DFT results

[r²SCAN+rVV10] AsH3 adsorbed on hydroxylated monoclinic HfO2(-111), with 2.3 terminal OH, 2.3 bridging OH and 2.3 H2O per nm², coverage 0.76 per nm², intact (remark: not checked against measurements): adsorption energy (negative if bound) = -0.55 eV
[r²SCAN+rVV10//rev-vdW-DF2] SiH3CH3 on the CH3O-modified NbSi2(10-12) slab (silicon termination, initial CH3O surface density 7.8 per nm²), 1.53 nm² cell (remark: the same calculation in rev-vdW-DF2 missed its lab check on clean surfaces; the surface itself rearranges; an adsorbed state may be short-lived): adsorption energy E_ads (negative = bound) = -0.26 eV
[rev-vdW-DF2//r²SCAN+rVV10] SiMe2(NMe2)2 adsorbed on chlorinated rutile TiO2(110), with 2.6 terminal Cl and 2.6 bridging Cl per nm², coverage 0.87 per nm², intact (remark: not checked against measurements; the gap nearly closes, so it's sensitive to the cell and method; depends on the slab's thickness): adsorption energy (negative if bound) = -0.90 eV
[r²SCAN+rVV10//rev-vdW-DF2] CH3NCH2 adsorbed on Al-terminated Al3Ti(110) precovered with 11.4 C per nm², 1.4 nm² cell (remark: the same calculation in rev-vdW-DF2 missed its lab check on clean surfaces; the surface itself rearranges; may include a further rebuilding of the surface): adsorption energy E_ads (negative = bound) = -2.71 eV, weakening of adsorption relative to the clean surface (positive if weaker) = -1.28 eV
[rev-vdW-DF2] SiH3OC(CH3)(CHC(CH3)(O)) adsorbed on Ni/Si-terminated NiSi(010) (axes b < a < c) (remark: this method missed its lab check; a lower, chelated state may have been missed): adsorption energy E_ads (negative = bound) = -3.08 eV, ΔEf [CH4(g)/H2O(g)/SiH4(g)/H2(g) reference] = 2.06 eV
[RPBE//rev-vdW-DF2] H2O adsorbed on Si/Ti-terminated Ti5Si3(0001) (remark: the same calculation in rev-vdW-DF2 missed its lab check; the program warned about an electronic state): adsorption energy E_ads (negative = bound) = -0.52 eV
[r²SCAN+rVV10//rev-vdW-DF2] AlI3 on θ-CuAl2(001), Al-terminated, precovered with hfac at 2.2 nm⁻², 1.83 nm² cell, hfac: hexafluoroacetylacetonate (remark: the same calculation in rev-vdW-DF2 missed its lab check on clean surfaces; the surface itself rearranges; the layer rearranges into a higher form than its reference, and a lower one may exist; an adsorbed state may be short-lived; the layer has a lower arrangement that the search missed; the search may have missed a lower arrangement of the layer): adsorption energy E_ads (negative = bound) = -1.04 eV
[rev-vdW-DF2//r²SCAN+rVV10] MeOH adsorbed on GaN(0001), with H on three in four of the top Ga atoms, coverage 0.95 per nm², intact (remark: not checked against measurements; the slab has an unscreened polarization field): adsorption energy (negative if bound) = -1.30 eV
[RPBE//rev-vdW-DF2] IrCl3 on NH-precovered Ir(111) (7.8 NH/nm²), 1.03 nm² cell (remark: the same calculation in rev-vdW-DF2 missed its lab check on clean surfaces; the layer rearranges into a higher form than its reference, and a lower one may exist; an adsorbed state may be short-lived; the layer has a lower arrangement that the search missed): adsorption energy E_ads (negative = bound) = -2.36 eV
[RPBE-D3//r²SCAN+rVV10] H2O2 adsorbed on Si(111), with one Cl on each top Si atom, coverage 0.87 per nm², intact (remark: not checked against measurements; at best metastable, as a reacted form is lower in r2SCAN+rVV10): adsorption energy (negative if bound) = -0.16 eV
[ωB97M-V//r²SCAN+rVV10] Si2H6 on clean β-Si3N4(0001), coverage 0.67 per nm², intact (remark: not checked against measurements; the surface is metastable, as it has a lower form; at best metastable, as a reacted form is lower in r2SCAN+rVV10): adsorption energy (negative if bound) = -1.21 eV
[rev-vdW-DF2] Rh(CH2CHCH2)(CO)2 adsorbed on Rh(211) precovered with 7.5 NH per nm², 1.07 nm² cell (remark: this method missed its lab check on clean surfaces; the layer rearranges into a higher form than its reference, and a lower one may exist): adsorption energy E_ads (negative = bound) = -2.20 eV, weakening of adsorption relative to the clean surface (positive if weaker) = 2.09 eV
[rev-vdW-DF2] EtSH adsorbed on TiN(111), with a full layer of F in the places of the next N, coverage 1.08 per nm², intact (remark: not checked against measurements; an idealized termination): adsorption energy (negative if bound) = -0.25 eV
[ωB97M-V//r²SCAN+rVV10] RuCp2 adsorbed on zinc-blende ZnS(110), with one H2S for each top Zn, a third of them split into SH and H, coverage 0.82 per nm², intact (remark: not checked against measurements; the surface is metastable, as it has a lower form): adsorption energy (negative if bound) = -0.78 eV
[ωB97M-V//r²SCAN+rVV10] MoF6 adsorbed on fluorinated rutile SnO2(110), with 4.7 terminal F and 4.7 bridging F per nm², coverage 0.78 per nm², intact (remark: not checked against measurements; depends on the slab's thickness): adsorption energy (negative if bound) = -0.36 eV
[r²SCAN+rVV10//rev-vdW-DF2] HCN/CoAl(110) adsorption system (Al/Co-terminated, 14.3 Al/nm² preadsorbed), 0.91 nm² cell (remark: the same calculation in rev-vdW-DF2 missed its lab check on clean surfaces; the slab's lower magnetic state isn't used): adsorption energy E_ads (negative = bound) = -1.66 eV, weakening of adsorption relative to the clean surface (positive if weaker) = 1.00 eV
[r²SCAN+rVV10//rev-vdW-DF2] H2 adsorbate on Si-terminated Mo3Si(110) bearing 17.7 H atoms nm⁻², 1.35 nm² cell (remark: the same calculation in rev-vdW-DF2 missed its lab check on clean surfaces; an adsorbed state may be short-lived; the search may have missed a lower arrangement of the layer): adsorption energy E_ads (negative = bound) = -0.37 eV, weakening of adsorption relative to the clean surface (positive if weaker) = 0.08 eV
[RPBE//rev-vdW-DF2] H2* on Si-terminated tetragonal MoSi2(112) with Cl* preadsorbed at 8.1 nm⁻², 1.24 nm² cell (remark: the same calculation in rev-vdW-DF2 missed its lab check on clean surfaces; the surface itself rearranges; the layer rearranges into a lower form than its reference; may include a further rebuilding of the surface): adsorption energy E_ads (negative = bound) = 0.02 eV, weakening of adsorption relative to the clean surface (positive if weaker) = 0.00 eV
[RPBE//rev-vdW-DF2] N2O on PF3-precovered Mo(110) (3.6 PF3/nm²), 1.12 nm² cell (remark: the same calculation in rev-vdW-DF2 missed its lab check on clean surfaces; an adsorbed state may be short-lived; only a state on top of the layer, and a chemisorbed one may have been missed; it may split as it lands): adsorption energy E_ads (negative = bound) = -0.02 eV
[optB88-vdW//rev-vdW-DF2] Sc(MeCp)3 adsorbed on Sc/Si-terminated ScSi(010) (axes c < a < b) (remark: the same calculation in rev-vdW-DF2 missed its lab check; an adsorbed state has a lower form, perhaps behind a barrier): adsorption energy E_ads (negative = bound) = -2.09 eV, formation energy relative to Sc(s), CH4(g) and H2(g) = 13.90 eV
[rev-vdW-DF2//r²SCAN+rVV10] SiH2Cl2 on the clean (11-20) surface of 4H-polytype SiC, coverage 0.93 per nm², intact (remark: the same calculation in r2SCAN+rVV10 missed its lab check; at best metastable, as a reacted form is lower in r2SCAN+rVV10): adsorption energy (negative if bound) = -0.68 eV
[ωB97M-V//r²SCAN+rVV10] CoCp(CO)2 adsorbed on bare In0.5Ga0.5As(110), coverage 0.69 per nm², intact (remark: the same calculation in r2SCAN+rVV10 missed its lab check; the alloy is an ordered stand-in): adsorption energy (negative if bound) = -1.00 eV
[RPBE-D3//r²SCAN+rVV10] ZrCp(NMe2)3 adsorbed on hydroxylated wurtzite ZnO(0001), with 5.6 bridging OH per nm², coverage 0.92 per nm², intact (remark: not checked against measurements; partly dissociated, with a bond stretched by over 18%; the slab has an unscreened polarization field; a bond of the surface opens): adsorption energy (negative if bound) = -2.34 eV
[optB88-vdW//rev-vdW-DF2] SiH4 adsorbed on Si-terminated CoSi2(111) precovered with 2.7 Me-amd per nm², 1.49 nm² cell, Me-amd: N,N'-dimethylacetamidinate (remark: the same calculation in rev-vdW-DF2 missed its lab check on clean surfaces; the layer rearranges into a lower form than its reference; the layer has a lower arrangement that the search missed): adsorption energy E_ads (negative = bound) = -0.52 eV